DFT results

According to r2SCAN+rVV10, the band of the C-C stretch of CH bonded to two C and Zr (the lower in wavenumber of 2 such; one mode per cell) at the reacting site after the step O-SiMe3* + ZrCp(NMe2)3 → O-Zr(C5H5)(NMe2)2* + SiMe3(NMe2) (earlier: SiMe3(NMe2) binds at O-H and loses NMe2 as HNMe2) on α-cristobalite SiO2(101) with 4.9 single silanols per nm² (1.6 nm² cell) (remark: not checked against measurements; the product may have lower forms) has an infrared intensity (per cell, field normal to the surface) of 0.7 km/mol.